{"formula": "La6Ge3I5", "sg": "No. 12", "case": "relaxed using the r2SCAN functional, b the shortest axis and a the longest", "xc": "LAK + Boltzmann transport with a constant relaxation time", "remark": "the same calculation in r2SCAN missed its lab check on Hall coefficients for a constant mean free path; without dispersion, so weakly bound layers or chains may lie too far apart; so anisotropic that a polycrystal's value can lie far from the mean", "direction-averaged ordinary low-field Hall coefficient R_H at 295 K (negative for electrons) [×10⁻¹⁰ m³/C]": -24.5}
{"formula": "GeSi3", "sg": "P-4m2", "case": "interstitial P, an ordered alloy", "xc": "DD-RSH-CAM", "remark": "a lower state may be missing; this method missed its lab check", "max. stable charge state q [e]": 1, "lowest value of q among the stable charge states [e]": -1}
{"formula": "monolayer MoS2 with 2.9 S atoms per nm² each replaced by 2 O", "case": "removal of one surface atom as SO2(g), lateral cell area of 1.40 nm²", "xc": "r²SCAN+rVV10", "remark": "not checked against measurements; a rebuilt layer, which a real surface needn't reach; an upper bound; this coverage is unstable against its neighbours, or a lower structure was missed", "E_removal (easiest site found, any ligands from the surface) [eV]": 0.04}
{"formula": "F-decorated 52.2° Σ75 (3 -4 0)/(2 -11 10) asymmetric GB of CsCl-structured NiAl", "case": "putative ground state, 3.25 solutes/nm²", "xc": "PBEsol + Landauer transport", "remark": "the same calculation in r2SCAN missed its lab check on pure metals' clean boundaries; the solute changed the boundary's structure; a lower structure may exist; may not be converged", "change in specific resistance relative to the clean grain boundary [fΩ m²]": 0.215, "RA [fΩ m²]": 0.903, "mean reflection coefficient for electrons arriving from the (3 -4 0) grain [%]": 48.1, "mean reflection coefficient for electrons arriving from the (2 -11 10) grain [%]": 48.5, "conductance per area from the Landauer formula [×10¹⁵ S/m²]": 0.5346}
{"formula": "gaseous Co(C8H12)(C9H7) (C8H12 has SMILES CC1=C(C)C(C)=C1C, C9H7 has SMILES c1cc[c-]2cccc2c1)", "case": "from the crystal with space group P21, 2 formula units per primitive cell", "xc": "rev-vdW-DF2", "dipole moment μ [D]": 1.85, "lowest harmonic frequency [cm-1]": 4, "mean distance between bonded cobalt and carbon atoms [Å]": 2.023}
{"formula": "alpha-Ga2O3", "sg": "R-3c", "case": "In on Ga's site, neutral", "xc": "r2SCAN", "In self-force constant along the softest principal axis [eV/Å²]": 17.6, "In self-force constant in the principal direction of intermediate stiffness [eV/Å²]": 24.7, "largest eigenvalue of the on-site force-constant matrix of In [eV/Å²]": 24.7}
{"formula": "YRhGe", "sg": "No. 62", "case": "relaxed using the r2SCAN functional, b the shortest axis and c the longest", "xc": "LAK", "average carrier speed at the Fermi level [×10⁵ m/s]": 4.24}
{"formula": "CH2CHCHCH2(ads) on Si-terminated TiSi2(111), C54 phase", "xc": "rev-vdW-DF2", "ΔZPE of adsorption [eV]": 0.04, "q_Bader(ads) [e]": -1.21, "adsorbate-induced work function change, one adsorbate per 1.36 nm² [eV]": -0.37, "harmonic ν_max of the adsorbate [cm-1]": 3039}
{"formula": "a-SiO2 with a surface OH coverage of 4.1 per nm²", "case": "full inhibitor layer of (dimethylamino)dimethyl(3,3,3-trifluoropropyl)silane (bound by SiMe2(C2H4CF3)(NMe2) + H* → SiC5H10F3* + C2H7N), in-plane cell area 1.45 nm², areal density of 2.1 molecules/nm²", "xc": "rev-vdW-DF2//r²SCAN+rVV10", "remark": "r2SCAN+rVV10 missed its lab check on layers' densities and losses; one patch of a glass that a learned potential made; the slab has a lower form", "mean per-molecule reaction energy (ΔE) [eV]": -1.02, "re-adsorption reaction energy of the least strongly bound molecule [eV]": -1.11}
{"formula": "transition state 2 of the Si(NH2)3-NHSi(OH)3 + OH⁻ reaction in water (Si-N cleavage, silicon nitride cluster model)", "case": "3 further explicit waters, etchant at 1 mol/L, associative path; at this point: 2 H transfers", "xc": "ωB97M-V/SMD//B3LYP-D4", "Wiberg bond order (WBO) of the silicon–nitrogen bond to the leaving group": 0.71, "intrinsic atomic orbital (IAO) charge on the Si center [e]": 1.71, "IAO charge on the leaving N [e]": -1.20}
{"formula": "the gas-phase reaction Al(Me-amd)(C2H5)2 → Al(Me-amd)(C2H5)(CH2) + CH3", "case": "Me-amd: N,N'-dimethylacetamidinate", "xc": "r²SCAN+rVV10//PBE0-D3(BJ)", "remark": "not checked against measurements", "enthalpy change for the reaction at 298 K [kJ mol⁻¹]": 316.8}
{"formula": "amorphous InZnO_x (In/Zn = 1/2)", "case": "H atom (neighbours Zn at 1.64 Å (which has 3 O), In at 2.10 Å (4 O); nearest O at 2.50 and 2.54 Å) with the most spin in its sphere at an O vacancy holding two H (charge +1; as two H on metals; the missing O was bonded to 1 In and 3 Zn; nearest metals Zn at 1.7 Å, In at 1.9 Å, Zn at 2.2 Å, Zn at 2.7 Å and In at 3.2 Å)", "xc": "LAK on r²SCAN geometries", "remark": "a learned potential made the glass; this form is never the stable one in HSE06", "one-third of the trace of the ¹H hyperfine tensor [MHz]": 497, "principal value of A(¹H) with the smallest magnitude [MHz]": 496, "intermediate-magnitude principal value of the ¹H hyperfine tensor [MHz]": 497, "¹H HFCC (largest-magnitude principal component) [MHz]": 497}
{"formula": "gaseous Zr(OEt)2", "case": "name: diethoxozirconium", "xc": "B2GP-PLYP-D3(BJ)//ωB97X-D3(BJ)", "remark": "not checked against measurements", "E(neutral) − E(anion) at the anion's equilibrium geometry [eV]": 0.69}
{"formula": "polar orthorhombic ZrO2 (space group Pca2_1) with 3.12% of the cations replaced by Ca and 6.25% by Ta", "case": "no applied stress, Zr29Ta2CaO64 quasirandom supercell (one configuration), homogeneous reversal via polar-spacer layer interchange", "xc": "PBEsol", "remark": "not checked against measurements", "ΔE between final and initial polarization states, E_final − E_initial, with dopants kept on their original sites [meV per formula unit]": 0.2, "ferroelectric polarization P_s along c, half of the total reversal 2P_s [μC/cm²]": 54.5}
{"formula": "a single Mo adatom on Ta(110) with Ni in a quarter of its top layer", "xc": "r²SCAN+rVV10", "remark": "this method missed its lab check on metal adatoms; the slab's magnetism may be an artefact; the added element's arrangement is assumed", "ΔE_ads from the free atom (negative = exothermic) [eV]": -4.970}
{"formula": "As–Br pair (neutral atoms, isolated)", "case": "lowest electronic state found, relative to the separated-atom limit", "xc": "scalar-relativistic PBE0", "remark": "not checked against measurements", "two-body interaction energy at 0.25 Å separation [eV]": 11666.2, "two-body interaction energy at 0.3 Å separation [eV]": 7518.5, "two-body interaction energy at 0.35 Å separation [eV]": 5022.0, "two-body interaction energy at 0.4 Å separation [eV]": 3513.5, "two-body interaction energy at 0.45 Å separation [eV]": 2506.8, "two-body interaction energy at 0.5 Å separation [eV]": 1830.5}